Computed values

compound; symmetry; system; functional; remark; E_f [eV]
hexagonal V₃NbTa₂N₆; #174; neutral Nb_Ta defect (site 1 of 2), 36-atom cell, from the pure elements; TM; doubtful: it includes the strain energy of another functional's geometry; 0.04
tetragonal BiPd₉Ca₂; #123; neutral V_Ca defect, 24-atom cell, from the pure elements; r²SCAN; -; 3.96
InGa6As7; I-4m2; neutral In-on-Ga antisite (site 3 of 3), 28-atom cell, from the pure elements; PET-OMat-S+D3(BJ) (machine-learned potential); -; 0.38
Co2Ni3Cu2; I4mm; neutral Co vacancy (next to 4 Co and 8 Ni), 35-atom cell, from the pure elements; PET-OMat-S (machine-learned potential); -; 1.64
monoclinic CrZr₁₀Sb₄As; #5; neutral Sbᵢ defect, 32-atom cell, from the pure elements; r²SCAN; -; 2.19
cubic GaIn₈Pt₃; #221; neutral Ga_Pt defect, 24-atom cell, from the pure elements; rMS-RPBEl; doubtful: it includes the strain energy of another functional's geometry; 1.61
tetragonal InWTi₂; #123; neutral W_In defect, 32-atom cell, from the pure elements; PBEsol; -; 1.38
tetragonal AlY₂LaC; #123; neutral V_La defect, 40-atom cell, from the pure elements; HSE06; doubtful: it includes the strain energy of another functional's geometry; 3.94